First-principles data

At the LDA level, CaNiRuGe2 (space group I-4m2, no. 119) shows a cell volume per atom of 16 Å^3/atom.